crystal  case  functional  remark  shift in Nb 3d5/2 core ionisation energy relative to niobium attached to 5 Cl in NbCl₅ gas [eV]
silicon (100) surface in the 2×1 reconstruction with one hydrogen atom bonded to each dimer atom  Nb atom (bonded to H and 5 Cl) of intact adsorbed NbCl5, surface coverage 0.85 nm⁻²  PBEsol ΔSCF on r²SCAN+rVV10 geometries  not checked against measurements; less sure, as electrons probably drifted into a level that the hole pulls down; less sure for a transition metal in a compound  -2.44